Simulation summary

Task: estimate the DFT-r2SCAN result for the point defect Zr_{Hf} (site 1 of 3) in Hf5Rh4Zn intermetallic (P4/mmm) (1 in 20).
Answer: density of states within about 0.4 eV of the Fermi level 0.712 states/eV per atom

Task: estimate the DFT-PBEsol result for the point defect C_{N} in HfMoN (hafnium molybdenum nitride) (P4/nmm) (1 in 8).
Answer: density of states within about 0.4 eV of the Fermi level 0.439 states/eV per atom

Task: estimate the mBEEF result for a neutral La vacancy (7-fold site) in La3Pt3Ge (P-1) (28-atom cell).
Answer: density of states within about 0.4 eV of the Fermi level 0.662 states/eV per atom

Q: What does r2SCAN+SOC give for a neutral La vacancy (20-fold site) in Mg2La3Al7 (R-3m) (48-atom cell)?
A: The density of states within about 0.4 eV of the Fermi level is 0.377 states/eV per atom.

Task: estimate the DFT-PBEsol result for the point defect Zr_{Y} in Ba2YOsO6 (barium yttrium osmium oxide) (Fm-3m) (1 in 4) (remark: not the ground state).
Answer: density of states within about 0.4 eV of the Fermi level 0.305 states/eV per atom, spin polarisation near the Fermi level 9.88 % and net spin moment of the cell 9.878 μB

Q: What does SOGGA11 give for the point defect Au_{Sn} in Ti3Sn intermetallic (Pm-3m) (1 in 8)?
A: The density of states within about 0.4 eV of the Fermi level is 1.459 states/eV per atom.

Task: estimate the AM05 result for the point defect Zn_{Cu} in AgCu2O4 (silver copper oxide) (C2/c) (1 in 8).
Answer: density of states within about 0.4 eV of the Fermi level 0.414 states/eV per atom

Q: What does BEEF-vdW give for the point defect V_{Al}^× in SrCa2Al intermetallic (P4/mmm) (32-atom cell)?
A: The density of states within about 0.4 eV of the Fermi level is 0.975 states/eV per atom.

Q: What does DFT-HSE06 give for the point defect V_{Ta}^× (next to 14 Ta) in Ta7Mo intermetallic (R-3m) (32-atom cell)?
A: The density of states within about 0.4 eV of the Fermi level is 0.904 states/eV per atom.

Task: estimate the DFT-r2SCAN result for the point defect W_{As}^× (8-fold site) in WAs2 (tungsten arsenide) (C2/m) (36-atom cell).
Answer: density of states within about 0.4 eV of the Fermi level 0.439 states/eV per atom

Task: estimate the DFT (LDA) result for Ag2FeCuAs2O8 (P-4).
Answer: density of states within about 0.4 eV of the Fermi level 0.379 states/eV per atom, spin polarisation near the Fermi level -44.03 % and largest spin moment on one atom 3.717 μB

Q: What does DFT (LDA) give for the point defect O_{S} (site 1 of 2) in Sc6Ge2PS3 (P-1) (1 in 9)?
A: The density of states within about 0.4 eV of the Fermi level is 0.289 states/eV per atom.